Q: What does HSE06 give for a Hf atom (bonded to 6 O at 2.01 to 2.81 Å; 2.0 Å from the defect's centre; 4.8 Å into the amorphous HfO2 from the interface) at an O vacancy (charge 0; 5.5 Å into the amorphous HfO2 from the interface) in a stack of a-HfO2 on a-SiO2 (remark: one small model of the interface)?
A: The intrinsic-atomic-orbital (IAO) charge of Hf (ground state) is 1.28 e.